First-principles data

Crystal; Space group; Case; Method; Heat of solution of H on N's site [eV]; Heat of solution of H on N's site at saturation [eV]; Change of volume by one atom of H on N's site [Å³]
MgTa2N3 (magnesium tantalum nitride); #193; H in dilute solid solution; LDA; 1.34; 1.80; 0.9
Ti5Sn2N3 (titanium tin nitride); #166; H in dilute solid solution; r2SCAN; -0.69; -0.11; 0.3